Calculated properties

According to r2SCAN, cubic gallium arsenide ([001]–[110] shear strain: +4.5%) has a minimum optical phonon frequency ω_min at the Γ point (imaginary modes negative) of 257.6 cm^-1. According to HSE06, AlInPd2 [P4/mmm, tetragonal] has a minimum optical phonon frequency ω_min at the Γ point (imaginary modes negative) of 85.95 cm^-1. At the MACE-MPA-0 (machine-learned potential) level, Ir2MoTa [Pmmm, orthorhombic] shows a minimum optical phonon frequency ω_min at the Γ point (imaginary modes negative) of 77.11 cm^-1. At the r2SCAN level, Zn5Se4Te [I-4m2, tetragonal] (+2% isotropic strain within the (100) plane) shows a minimum optical phonon frequency ω_min at the Γ point (imaginary modes negative) of 48.36 cm^-1. At the PBEsol level, Tl2Li3Br5 [C2/m, monoclinic] (+1% isotropic strain within the (001) plane) shows a minimum optical phonon frequency ω_min at the Γ point (imaginary modes negative) of 29.14 cm^-1, an average high-frequency dielectric constant of 4.129 and a n_avg (long-wavelength limit, mean over directions) of 2.032. At the HSE06 level, CsRbV2N4 [F-43m] (+2% uniaxial strain along [110], other dimensions held) shows a minimum optical phonon frequency ω_min at the Γ point (imaginary modes negative) of 68.31 cm^-1. At the PBEsol level, In4BAs3Sb2 [R3m] shows a minimum optical phonon frequency ω_min at the Γ point (imaginary modes negative) of 25.05 cm^-1. According to PBEsol, Al3GaP2As2 [Pmm2, orthorhombic] (pressure: 4.5 GPa) has a minimum optical phonon frequency ω_min at the Γ point (imaginary modes negative) of 69.88 cm^-1, an average lattice thermal conductivity at room temperature of 29.99 W m-1 K-1 and a lattice thermal conductivity (κ_xx + κ_yy + κ_zz)/3 at room temperature with one isotope per element of 30.25 W m-1 K-1. At the PET-OMAD-S (machine-learned potential) level, InYSe3 [P21/m, monoclinic] shows a minimum optical phonon frequency ω_min at the Γ point (imaginary modes negative) of 13.69 cm^-1. At the AM05 level, HfZnN2 [I41/amd, tetragonal] shows a minimum optical phonon frequency ω_min at the Γ point (imaginary modes negative) of -88.75 cm^-1. At the PBEsol level, TaCo2B4 [Immm] shows a minimum optical phonon frequency ω_min at the Γ point (imaginary modes negative) of 172.1 cm^-1, an electron-phonon coupling constant λ of 0.157 and a mean free path of electrons at room temperature of 17.01 nm. According to PET-OMAD-S (machine-learned potential), AgSr2NaCl6 [R3, rhombohedral] has a minimum optical phonon frequency ω_min at the Γ point (imaginary modes negative) of 51.02 cm^-1. At the PET-OMat-S (machine-learned potential) level, AgTi [Pmma, orthorhombic] (-1.2% isotropic strain within the (010) plane) shows a minimum optical phonon frequency ω_min at the Γ point (imaginary modes negative) of 94.38 cm^-1. At the HSE06 level, Ga2PdPtTi2 [P-6m2, hexagonal] (pressure: 12 GPa) shows a minimum optical phonon frequency ω_min at the Γ point (imaginary modes negative) of 60.34 cm^-1. According to r2SCAN, Bi2SnZn [R3m, rhombohedral] has a minimum optical phonon frequency ω_min at the Γ point (imaginary modes negative) of 26.85 cm^-1. According to HSE06, RhMoV2 [Fm-3m, cubic] has a minimum optical phonon frequency ω_min at the Γ point (imaginary modes negative) of 128.3 cm^-1.